DFT results

Formula & Symmetry & Method & Result \\
\hline
NaHF2 & #58 & r2SCAN & one-dimensional r.m.s. amplitude of vibration of sodium atoms at 298 K 0.134 Å; one-dimensional r.m.s. amplitude of vibration of hydrogen atoms at 298 K 0.167 Å; one-dimensional r.m.s. amplitude of vibration of fluorine atoms at 298 K 0.142 Å \\
Ge(TeO3)2 & #14 & r2SCAN & phonon contribution to the Helmholtz free energy (T = 50 K) 71 meV atom⁻¹; phonon contribution to the Helmholtz free energy (T = 100 K) 69 meV atom⁻¹; phonon contribution to the Helmholtz free energy (T = 200 K) 59 meV atom⁻¹; phonon contribution to the Helmholtz free energy (T = 298 K) 42 meV atom⁻¹; phonon contribution to the Helmholtz free energy (T = 600 K) -45 meV atom⁻¹; phonon contribution to the Helmholtz free energy (T = 1000 K) -215 meV atom⁻¹ \\